DFT results

| compound | symmetry | system | theory | energy relative to the unstrained cell [meV/atom] | mean in-plane stress, positive in tension [GPa] |
|---|---|---|---|---|---|
| FeTeSe | Pmn21 | +1% biaxial strain in the (001) plane | PET-OMat-S (machine-learned potential) | 2.901 | 2.418 |